Pd2Ni2AgIn5 (P3m1), (11-20) surface, 4.4 Å film
functional: HSE06 hybrid DFT
theoretical VBM–CBM gap: 0.00 eV

As2O3 (P21), sheet, 1 layer
functional: DFT-LDA
theoretical VBM–CBM gap: 3.65 eV
expt.: bulk As2O3 (monoclinic, P21/c): band gap = 4.0 eV

Zn2Cu4Y (I4/mmm, #139), (100)-oriented surface, 12.7 Å thick film
functional: HSE06 hybrid DFT
theoretical VBM–CBM gap: 0.00 eV

Ag2Au2La (I4/mmm, #139), (101)-oriented surface, 11.5 Å thick film
functional: DFT-LDA
theoretical VBM–CBM gap: 0.00 eV

ordered Ge0.25Si0.75 (I-42d, #122), (110)-oriented surface, H-passivated thin film, t = 3.9 Å
functional: HSEsol+SOC
theoretical VBM–CBM gap: 2.81 eV

Mg2CdS2Se (Cmc21), (010) surface, 7.1 Å film
functional: r2SCAN meta-GGA
theoretical VBM–CBM gap: 3.05 eV

CoScCs2Br6 (P-3m1, #164), (10-10)-oriented surface, 6.6 Å thick film
functional: DFT-LDA
theoretical VBM–CBM gap: 0.58 eV

Al2Ag2SO3 (C2, #5)
functional: GW (G0W0 from r²SCAN)
theoretical VBM–CBM gap: 2.23 eV

Al4AuPtBa2, (010)-oriented film, ≈8-Å-thick layer with the outermost Al substituted by In, indices in the ordered crystal's lattice basis
functional: GAM
theoretical VBM–CBM gap: 0.00 eV

BaCa4Se5 (C2/m)
functional: HSE06 hybrid DFT
theoretical VBM–CBM gap: 2.89 eV

CoSn2 (I4/mcm), (100) surface, 6.3 Å film
functional: r2SCAN meta-GGA
theoretical VBM–CBM gap: 0.00 eV

HgAg2GeSe2Te2 (Fmm2, #42)
functional: GAM
theoretical VBM–CBM gap: 0.00 eV

Pd3PtP (C2/m, #12)
functional: rev-vdW-DF2
theoretical VBM–CBM gap: 0.00 eV

TiMgO3 (P-1, #2), (100)-oriented surface, 10.0 Å thick film
functional: sX-LDA
theoretical VBM–CBM gap: 5.15 eV
expt.: bulk TiMgO3 (R-3): band gap = 3.7 eV (298 K)

Co3Al4 (R3m)
functional: HISS
theoretical VBM–CBM gap: 0.00 eV

Sn2Al3FeY3 (P-62m, #189)
functional: HSEsol
theoretical VBM–CBM gap: 0.00 eV

Cu4Ac4O4SeS3 (I4mm, #107)
functional: HSE06 hybrid DFT
theoretical VBM–CBM gap: 2.69 eV

ScKSe2, (11-20)-oriented film, thickness ≈ 14 Å, indices referred to the ordered cell
functional: TASK
theoretical VBM–CBM gap: 2.29 eV

Pt5YMg4 (P4/mmm, #123), (101)-oriented surface, 9.8 Å thick film
functional: DFT (PBEsol)
theoretical VBM–CBM gap: 0.00 eV

Ge4TeS3Se4 (P1, #1)
functional: r²SCAN+D3(BJ)
theoretical VBM–CBM gap: 1.07 eV

Ta3TiC2Sn2 (P3m1, #156), (11-20)-oriented surface, 8.0 Å thick film
functional: HSE06 hybrid DFT
theoretical VBM–CBM gap: 0.00 eV

VMgN2 (R-3m, #166), (11-20)-oriented surface, 4.3 Å thick film
functional: DFT-LDA
theoretical VBM–CBM gap: 0.00 eV

GaNiV4 (Cmmm, #65), (100)-oriented surface, 7.8 Å thick film
functional: HISS
theoretical VBM–CBM gap: 0.00 eV

ZnRu2Nb (Immm, #71)
functional: r2SCAN meta-GGA
theoretical VBM–CBM gap: 0.00 eV